With LAK on r2SCAN geometries, we obtain for a Ga atom (bonded to 4 O; 3.41 Å from the defect) at an O vacancy holding two H (charge 0; as two H on metals; the missing O was bonded to 2 Ga and 1 Zn; nearest metals Ga at 1.7 Å, Ga at 1.9 Å, Zn at 2.0 Å, Zn at 3.8 Å and In at 3.9 Å) in non-crystalline InGaZnO₄ (remark: such values missed their lab check; a learned potential made the glass) a C_Q(⁷¹Ga) of 12.3 MHz.
With rev-vdW-DF2, we obtain for adsorbed ZnBr on W(110) (remark: this method missed its lab check; some starts fell apart, so it may be short-lived) an E_form (ref. Zn(s), HBr(g), H₂(g)) of -2.09 eV.
With RPBE + defect scattering theory, we obtain for Ni_Si in orthorhombic TiSi₂ in Fddd (a < b < c) (remark: not checked against measurements) a direction-averaged residual resistivity per atomic percent in the dilute limit of 26.0 μΩ cm per at.%.
Calculations on a surface F atom (bonded to Hf; 0.5 Å below the adsorbate-free surface's top heavy atom) beside intact adsorbed Mo(CO)6 on fluorinated monoclinic HfO2(-111), with 18.3 F per nm² (coverage 0.76 per nm²) with r2SCAN+rVV10 (remark: the surface is metastable, as it has a lower form; a bond of the surface opens) yield a d(F–Hf) of 1.91 Å.
Calculations on the band of the Si-N stretch of N bonded to two C, Hf and Si (mixed with the skeletal bend at N bonded to two C, Hf and Si; one mode per cell) at the reacting site after the step Hf(NEtMe)4 → Hf(NEtMe)3* + NEtMe* on clean (100) face of silicon with p(2×2)-ordered buckled dimers (1.2 nm² surface cell) with DFT (PBEsol) (remark: not checked against measurements; the product may have lower forms; rough, from few k-points) yield an in-plane IR intensity per cell (x + y) of 32 km/mol.
Calculations on one CH4 molecule in a-SiCN:H (39 at.% H, Si₃₆N₂₂C₂₈H₅₄) (TS structure at one cell's bottleneck, ring: 12 Si, 5 C, 7 N, center to nearest atom of undisturbed glass: 1.4 Å, shortest contact: H–H 1.85 Å) with r2SCAN+rVV10 (remark: the glass is a bond-switching model) yield a highest harmonic vibrational wavenumber of the guest in the rigid glass of 3260 cm-1, a rigid-host harmonic frequency ω of guest mode 2 (in descending order of frequency) of 3200 cm-1, a 3rd highest harmonic vibrational wavenumber of the guest in the rigid glass of 3130 cm-1, a 4th highest guest harmonic frequency in the frozen-host approximation of 3020 cm-1, a 5th highest guest harmonic frequency in the frozen-host approximation of 1580 cm-1 and a 6th highest guest harmonic frequency in the frozen-host approximation of 1550 cm-1.
Calculations on gaseous TaEt (name: ethyltantalum) with ωB97X-D3(BJ) yield a centre-to-ligand Ta–C distance of 2.092 Å.
Calculations on the P21/c monoclinic phase of ZrO₂ with Sc dopants at 12.5% of cation sites and charge-neutralizing O vacancies at 3.12% of sites (cell and ions relaxed to zero stress, single Zr₂₈Sc₄O₆₂ SQS cell) with hybrid DFT (HSE06) (remark: not checked against measurements) yield a smallest of the three pseudocubic lattice parameters of 5.163 Å, an intermediate pseudocubic lattice constant of 5.178 Å and a max(apc, bpc, cpc) of 5.313 Å.
Calculations on Mo diffusion via vacancies in cubic NiAl in Pm3̄m (Ni-site substitutional–vacancy pair, vacancy also on the Ni site) with optB86b-vdW on r2SCAN geometries (remark: not checked against measurements; an upper bound; activation energies built on it missed their lab check) yield an activation energy for migration in three dimensions of 2.50 eV and an energy of the highest solute–vacancy exchange transition state above the lowest-energy solute–vacancy pair of 2.47 eV.
With DFT (r2SCAN), we obtain for slip by 1/3[-12-10] on (10-10) in GaP in P63mc (between atomic planes 2.22 Å apart) (remark: not checked against measurements) a γ_usf, relaxed parallel as well as perpendicular to the slip plane of 1342 mJ/m² and a normalized displacement at the GSFE curve maximum, with sideways relaxation also allowed of 0.5.
Calculations on thermal ALD of CoSi2 on Si-terminated CoSi2(111) from Co(acac)3, then Si2Cl6, then H2 (doses: 10 Pa for 2 s then 100 Pa for 10 s then 100 Pa for 10 s, with 5 s purges, acac: acetylacetonate) with a mean-field microkinetic model on optB88-vdW//rev-vdW-DF2 (worse than guessing on published processes) (remark: this model missed its lab check; growth from the precursor alone may be false; the model has no sink for the precursor's carbon, so any that stays limits growth; no growth of CoSi2, with solid SiO2 favoured; that may be false, as this functional puts deposition too far uphill) yield a net Co gain per ALD cycle at a substrate temperature of 100 °C of 0.00 atoms/nm², a net Si gain per ALD cycle at a substrate temperature of 100 °C of 0.00 atoms/nm², a net Co gain per ALD cycle at a substrate temperature of 400 °C of 0.031 atoms/nm² and a net Si gain per ALD cycle at a substrate temperature of 400 °C of 0.032 atoms/nm².
Calculations on migration of the Ir vacancy in cubic Ir in Fm3̄m (native-atom diffusion, not impurity diffusion) with RPBE on r2SCAN geometries (remark: not checked against measurements) yield an activation energy for migration in three dimensions of 2.44 eV.
With optB88-vdW//rev-vdW-DF2, we obtain for RhCl(PF₃)₂ on Si-terminated RhSi(011) (MnP prototype, axes b < a < c) (remark: the same calculation in rev-vdW-DF2 missed its lab check on binding energies) a ΔG of adsorption at 200 °C and a pressure of 10 Pa, harmonic adsorbate model of -2.47 eV, a ΔG of adsorption at 300 °C and a pressure of 10 Pa, harmonic adsorbate model of -2.19 eV and a ΔG of adsorption at 400 °C and a pressure of 10 Pa, harmonic adsorbate model of -1.91 eV.
With B2GP-PLYP-D3(BJ)//ωB97X-D3(BJ), we obtain for gaseous TaS (name: tantalum monosulfide) (remark: not checked against measurements; includes a large, rough spin-orbit shift) a negative-ion vertical detachment energy of 1.07 eV.
With harmonic transition-state theory on RPBE//rev-vdW-DF2, we obtain for the Langmuir–Hinshelwood step MoO₂I₂* + H* → MoO₂I* + HI* on the (110) surface of Mo precovered with 10.7 H per nm² (supercell area of 1.12 nm²) (remark: it may split as it lands; only an estimate, as no saddle converged; may be too fast, as any rise to the separated fragments isn't counted) a log10 of the forward rate coefficient in s⁻¹ per surface site at 200 °C, for unit coverages of the reactants of -9.5, a log10 of the forward rate coefficient in s⁻¹ per surface site at 300 °C, for unit coverages of the reactants of -5.5 and a log10 of the forward rate coefficient in s⁻¹ per surface site at 400 °C, for unit coverages of the reactants of -2.7.
With ωB97M-V//PBE0-D3(BJ), we obtain for the gas-phase reaction GeCl2 → GeCl + Cl a BDE at 298 K of 395.5 kJ mol⁻¹, a reaction Gibbs free energy at 298 K and 1 bar of 361 kJ mol⁻¹, a reaction Gibbs free energy at 500 K and 1 bar of 337 kJ mol⁻¹ and a reaction Gibbs free energy at 700 K and 1 bar of 313 kJ mol⁻¹.
With a mean-field microkinetic model on r2SCAN+rVV10//rev-vdW-DF2 (worse than guessing on published processes), we obtain for thermal ALD of Mo3Si on Si-terminated Mo3Si(110) from MoF6, then SiH2I2 (doses: 10 Pa for 2 s then 100 Pa for 10 s, with 5 s purges) (remark: this model missed its lab check; some by-products' volatility is assumed; saturation is unsure, as dense layers rebuild the surface; no growth of Mo3Si; that may be false, as this functional puts deposition too far uphill) a net Mo gain per ALD cycle at a substrate temperature of 100 °C of 0.081 atoms/nm² and a net Si gain per ALD cycle at a substrate temperature of 100 °C of 0.16 atoms/nm².
Calculations on a free-standing (112) film of 6 cation layers cut from anatase (I41/amd) TiO2 (with 1 × (O replaced by 2 Cl) on each face per 29 Å² cell) with HSE06 on r2SCAN+rVV10 geometries (remark: not checked against measurements; the k-mesh can miss a band edge) yield a χ (bulk CBM, two-surface average) of 5.94 eV.
With PBEsol (partly with r2SCAN force constants) + T-matrix and Boltzmann transport, we obtain for La_Ge in zinc-blende Ge₀.₅Si₀.₅ (ordered approximant, charge state q = -1, La off-centering with interstitial–vacancy pair character, 1 x 10^20 defects per cm³, electron–phonon scattering not included) (remark: the same calculation in r2SCAN missed its lab check on dopants that give free carriers; from a small supercell, whose images affect the defect strongly; the real, disordered material conducts heat much less well; rough, as an atom is too loosely held to be harmonic) an average inverse relaxation time for phonon-defect scattering at 0.5 THz (mass term only) of 0.010 ns⁻¹, an average inverse relaxation time for phonon-defect scattering at 1 THz (mass term only) of 0.21 ns⁻¹, an average inverse relaxation time for phonon-defect scattering at 1.5 THz (mass term only) of 1.8 ns⁻¹, an average inverse relaxation time for phonon-defect scattering at 2 THz (mass term only) of 22 ns⁻¹, an average inverse relaxation time for phonon-defect scattering at 3 THz (mass term only) of 27 ns⁻¹ and an average inverse relaxation time for phonon-defect scattering at 4 THz (mass term only) of 22 ns⁻¹.
Calculations on trigonal SiO₂ in P3₁21 (α-quartz, under hydrostatic tension) with DFT (r2SCAN) (remark: the structure may change to another form before the highest stress; on a k-mesh that may miss the band edges) yield a calculated band gap at 4% mean linear strain of 6.14 eV, a calculated band gap at 4.2% mean linear strain of 6.11 eV, a calculated band gap at 4.5% mean linear strain of 6.07 eV, a calculated band gap at 5% mean linear strain of 5.98 eV, a calculated band gap at 6% mean linear strain of 5.80 eV and a calculated band gap at 8% mean linear strain of 5.36 eV.
Calculations on the reaction Mg* + Cl* + NH3(g) → Mg(NH2)* + HCl(g) at a top Mg atom (originally bonded to 5 Cl) on MgCl₂(101̄4) surface (1.56 nm² supercell) with rev-vdW-DF2//r2SCAN+rVV10 (remark: not checked against measurements) yield a reaction energy of the ligand's uptake of 0.91 eV.
With DFT (PBEsol), we obtain for orthorhombic TiRuSi in Ima2 (r2SCAN-optimized geometry with lattice parameters c < a < b) a Fermi velocity averaged over the Fermi surface of 2.68 ×10⁵ m/s.
Calculations on the gas-phase reaction Mo(EtCp)2H2 + H2 → Mo(EtCp)H3 + EtCpH with ωB97M(2)//PBE0-D3(BJ) (remark: not checked against measurements; far from the other functionals; a ground state's spin is unsure) yield a reaction enthalpy at 298 K of 370.7 kJ mol⁻¹.
With DFT (r2SCAN), we obtain for an O atom (bonded to 3 Ga; 3.15 Å from the defect) at an O vacancy (charge 0; the missing O was bonded to 3 Ga; nearest metals Ga at 1.5 Å, Ga at 1.8 Å, Ga at 2.1 Å, Ga at 3.2 Å and Ga at 3.5 Å) in indium gallium oxide (amorphous, 1 In per 5 Ga) (remark: such values missed their lab check; a learned potential made the glass) a ¹⁷O quadrupolar coupling constant C_Q of 3.56 MHz and a η (EFG) of 0.24.